{"compound": "CaLa2Au", "space_group": "R-3m, rhombohedral", "method": "HSE06 hybrid DFT", "lowest zone-centre optic mode frequency (negative when imaginary) [cm^-1]": 46.18}
{"compound": "SrZrAu2", "space_group": "P4/mmm", "method": "HSE06 hybrid DFT", "lowest zone-centre optic mode frequency (negative when imaginary) [cm^-1]": 64.31}
{"compound": "NaMg2Cd2P3", "space_group": "R-3m, rhombohedral", "method": "HSE06 hybrid DFT", "lowest zone-centre optic mode frequency (negative when imaginary) [cm^-1]": 53.59}
{"compound": "ScPt2Zn3", "space_group": "P6/mmm, hexagonal", "system": "biaxial ε∥ = +0.5%, (0001) plane", "method": "HSE06 hybrid DFT", "lowest zone-centre optic mode frequency (negative when imaginary) [cm^-1]": 43.25}
{"compound": "TaNi2Si2", "space_group": "I4/mmm, tetragonal", "method": "DFT (PBEsol)", "lowest zone-centre optic mode frequency (negative when imaginary) [cm^-1]": 135.7}
{"compound": "AuInSSe", "space_group": "I212121, orthorhombic", "method": "r2SCAN meta-GGA", "remark": "doubtful: this method may have relaxed the cell to another structure than the given one", "lowest zone-centre optic mode frequency (negative when imaginary) [cm^-1]": 30.78, "relative permittivity εr (electronic contribution, averaged over directions)": 8.053}
{"compound": "YLu3Zr2P6", "space_group": "Amm2", "method": "PET-OMAD-S (machine-learned potential)", "lowest zone-centre optic mode frequency (negative when imaginary) [cm^-1]": 54.15}
{"compound": "Pd2CuSn", "space_group": "I4/mmm, tetragonal", "method": "r2SCAN meta-GGA", "lowest zone-centre optic mode frequency (negative when imaginary) [cm^-1]": 91.85}
{"compound": "Ti2Rh", "space_group": "I4/mmm, tetragonal", "method": "r2SCAN meta-GGA", "lowest zone-centre optic mode frequency (negative when imaginary) [cm^-1]": 173.8}
{"compound": "CoMnO3", "space_group": "R-3", "method": "r2SCAN meta-GGA", "lowest zone-centre optic mode frequency (negative when imaginary) [cm^-1]": 168.7}
{"compound": "V3In", "space_group": "Pm-3n", "method": "r2SCAN meta-GGA", "lowest zone-centre optic mode frequency (negative when imaginary) [cm^-1]": 74.03}
{"compound": "CaBi2HfO6", "space_group": "R3, rhombohedral", "system": "external pressure of 6 GPa", "method": "DFT (PBEsol)", "lowest zone-centre optic mode frequency (negative when imaginary) [cm^-1]": 89.18, "relative permittivity εr (electronic contribution, averaged over directions)": 5.855, "mean long-wavelength refractive index": 2.420, "birefringence n∥ − n⊥ relative to the optic axis": -0.083}
{"compound": "Mn2CoZn", "space_group": "P4mm, tetragonal", "method": "PET-OMat-S (machine-learned potential)", "lowest zone-centre optic mode frequency (negative when imaginary) [cm^-1]": 175.4}
{"compound": "TiO2", "space_group": "R3m", "system": "on the lattice of MoO2", "method": "DFT-LDA", "lowest zone-centre optic mode frequency (negative when imaginary) [cm^-1]": -254.9}
{"compound": "ordered InGa0.5Al0.5Sb0.5As2.5", "space_group": "Cm, monoclinic", "system": "uniaxial strain ε = +1.5% along [001]", "method": "r2SCAN meta-GGA", "lowest zone-centre optic mode frequency (negative when imaginary) [cm^-1]": 43.63}
{"compound": "MgSnO2", "space_group": "I4mm", "method": "DFT-LDA", "lowest zone-centre optic mode frequency (negative when imaginary) [cm^-1]": 222.8}
{"compound": "Hf3MoN4", "space_group": "Pmm2, orthorhombic", "method": "DFT (PBEsol)", "lowest zone-centre optic mode frequency (negative when imaginary) [cm^-1]": 118.1}
{"compound": "Cd4HgZnS6", "space_group": "P3m1, trigonal", "system": "same cell size and shape as Cd4HgZnSe6", "method": "DFT (PBEsol)", "lowest zone-centre optic mode frequency (negative when imaginary) [cm^-1]": 25.30}
{"compound": "MoSSe", "space_group": "Cm, monoclinic", "system": "biaxial ε∥ = +0.75%, (100) plane", "method": "GFN1-xTB (tight binding)", "remark": "doubtful: it relaxed to a cell whose proportions differ from the given one's by over 8%", "lowest zone-centre optic mode frequency (negative when imaginary) [cm^-1]": 93.20}
{"compound": "Al3P2As", "space_group": "P3m1, trigonal", "method": "r2SCAN meta-GGA", "lowest zone-centre optic mode frequency (negative when imaginary) [cm^-1]": 84.06, "mean phonon thermal conductivity κph at a temperature of 300 K [W/(m·K)]": 59.87, "κL perpendicular to c at 300 K [W/(m·K)]": 68.65, "lattice thermal conductivity in the c direction at 300 K [W/(m·K)]": 42.33, "average lattice thermal conductivity of the isotopically pure crystal at 300 K [W/(m·K)]": 59.87}
{"compound": "Mg2Au3Zn3", "space_group": "Amm2, orthorhombic", "method": "PET-MAD-S 1.6 (machine-learned potential)", "lowest zone-centre optic mode frequency (negative when imaginary) [cm^-1]": 49.50}
{"compound": "NbAu", "space_group": "Cmme, orthorhombic", "method": "DFT (PBEsol)", "lowest zone-centre optic mode frequency (negative when imaginary) [cm^-1]": 41.90, "electron-phonon coupling parameter": 0.453, "electron mean free path λ (300 K) [nm]": 8.018}
{"compound": "Mg2Cd3ZnSe6", "space_group": "P-4m2", "method": "PET-MAD-S 1.6 (machine-learned potential)", "lowest zone-centre optic mode frequency (negative when imaginary) [cm^-1]": 35.17, "mean phonon thermal conductivity κph at a temperature of 300 K [W/(m·K)]": 6.461, "κL perpendicular to c at 300 K [W/(m·K)]": 7.143, "lattice thermal conductivity in the c direction at 300 K [W/(m·K)]": 5.097, "average lattice thermal conductivity of the isotopically pure crystal at 300 K [W/(m·K)]": 6.669}
{"compound": "ZnS", "space_group": "P63mc, hexagonal", "system": "biaxial ε∥ = +1%, (0001) plane", "method": "DFT (PBEsol)", "lowest zone-centre optic mode frequency (negative when imaginary) [cm^-1]": 17.73, "relative permittivity εr (electronic contribution, averaged over directions)": 6.096, "mean long-wavelength refractive index": 2.469, "birefringence n∥ − n⊥ relative to the optic axis": -0.015, "observed": "unstrained ZnS (cubic, F-43m): refractive index 2.36 (polycrystal, at 600 nm, CVD, hot isostatically pressed, multispectral grade); unstrained ZnS (phase not stated): electronic permittivity 5.17; unstrained ZnS (wurtzite, P63mc): size of the birefringence 0.02"}